Simulation summary

Crystal	Case	Method	Remark	Chemical shift ΔEb of the C 1s core level relative to C with 3 H and one N as bonded neighbours in an isolated HSi(NMe2)3 molecule [eV]
dried a-SiO2 slab with a free OH coverage of 1.4 nm⁻² and strained Si exposed at the surface	C atom (in C4H13N2Si; bonded to 3 H and N; one of 4 alike) of reacted SiH(NMe2)3 (split into C4H13N2Si (on O) and C2H6N (on Si)), coverage 0.69 × 10¹⁴ cm⁻²	PBEsol ΔSCF on r²SCAN+rVV10 geometries	not checked against measurements; one small patch, and a learned potential made the glass; the surface is metastable, as it has a lower form; other products may be lower	0.09